| formula | symmetry | theory | calculated band gap [eV] |
|---|---|---|---|
| BeS₄Zn₃ | #121 | HSE06 hybrid DFT | 4.05 |
| Ag3FeV2O8 | C2/c | HSE06 hybrid DFT | 3.01 |
| Cl₇F₃Sb₂ | #5 | HSE06 hybrid DFT | 3.15 |
| strontium metasilicate | #2 | r2SCAN meta-GGA | 5.14 |
| Ca₄N₄Ti | #2 | HSE06 hybrid DFT | 2.49 |
| Ag2HgSiSe2S2 | C2 | DD-r2SCANH with spin-orbit coupling | 1.52 |
| Sr2Bi2Se5 | P-3m1 | HSE06 hybrid DFT | 1.14 |
| chromium antimonate | #109 | r2SCAN+U | 1.53 |